At the TASK level, interstitial H near the interface of Al2O3 on In-terminated InAs(001) (2.0 Å into the InAs from interface 2, the lower cation-terminated (001) face of InAs against Al2O3, bonded to 1 As at charge +1, bonded to 1 In at charge -1) (remark: one site in one model; shallow levels aren't counted; includes a wider rearrangement of the stack) shows a stable charge across the gap of InAs of 1 e.